DFT results

reaction Si3H8* → SiH3SiH2* + SiH3* on Ni/Si-terminated NiSi(111) precovered with 1.9 Me-amd per nm², 1.54 nm² cell, Me-amd: N,N'-dimethylacetamidinate | r2SCAN+rVV10//rev-vdW-DF2 (remark: the same calculation in rev-vdW-DF2 missed its lab check on clean surfaces' barriers; the layer rearranges into a higher form than its reference, and a lower one may exist; the search may have missed a lower arrangement of the layer; the barrier may be far too high, as the top wasn't joined to the reactant; no saddle, as the path falls straight to the products) | energy of the proposed path's top above the separately adsorbed products: 1.84 eV | energy of the proposed path's top relative to the gas-phase reactant: 0.17 eV
the reaction AlH(CH3)2* → AlH(CH3)* + CH3* on Al/Rh-terminated RhAl(110) precovered with 15.8 Rh per nm², 1.01 nm² cell | r2SCAN+rVV10//rev-vdW-DF2 (remark: the same calculation in rev-vdW-DF2 missed its lab check on clean surfaces' barriers; a bond is so stretched that an adsorbate may be little more than its pieces; a pose with a barely broken bond is lower; an adsorbed state may be short-lived; the barrier may be far too high, as the top wasn't joined to the reactant; no saddle, as the path falls straight to the products) | energy of the proposed path's top above the separately adsorbed products: 0.83 eV
the reaction SiHCl3* → SiHCl2* + Cl* on Si-terminated tetragonal MoSi2(112) precovered with 19.4 Mo per nm², 1.24 nm² cell | RPBE//rev-vdW-DF2 (remark: the surface itself rearranges; the layer rearranges into a lower form than its reference; a pose with a barely broken bond is lower; an adsorbed state may be short-lived; no saddle was found on the path; further bonds break past the saddle) | energy of the proposed path's top above the separately adsorbed products: 3.74 eV
H₂O₂* → 2 OH* on C₆H₆-precovered Mo(110) (1.7 C₆H₆/nm²), supercell area of 1.75 nm² | optB88-vdW//rev-vdW-DF2 (remark: the same calculation in rev-vdW-DF2 missed its lab check on clean surfaces' barriers; no saddle, as the path falls straight to the products; a reactant or product has no intact minimum) | energy of the proposed path's top above the separately adsorbed products: 5.09 eV | energy of the proposed path's top relative to the gas-phase reactant: -1.00 eV
HI decomposition (HI* → H* + I*) over F-modified Rh(111) with 11.9 F adatoms per nm², supercell area of 1.01 nm² | RPBE//rev-vdW-DF2 (remark: no saddle, as the path falls straight to the products) | energy of the proposed path's top above the separately adsorbed products: 0.57 eV